compound, symmetry, case, functional, result
ZrRu2Ge2, I4/mmm, -, DFT-r2SCAN, average DOS within approximately ±0.4 eV of the Fermi level 0.419 states/eV per atom
FeRuN4, P2/m, 1 + 1 superlattice, DFT-HSE06, average DOS within approximately ±0.4 eV of the Fermi level 0.225 states/eV per atom; largest normal-mode wavenumber at the simulation cell's Brillouin-zone center 1164 cm-1
ordered ScPtPdZn0.5Cd0.5, "P-4m2, No. 115", 1 + 1 superlattice, vdW-DF-cx, average DOS within approximately ±0.4 eV of the Fermi level 0.440 states/eV per atom
Pd1 V2, "P4/nmm, No. 129", -, revTPSS, average DOS within approximately ±0.4 eV of the Fermi level 0.930 states/eV per atom